Computed values

- gas-phase reaction AsH2(SiMe3) → AsH2 + SiMe3: r²SCAN-D4//PBE0-D3(BJ) bond dissociation enthalpy at 298 K 272.5 kJ/mol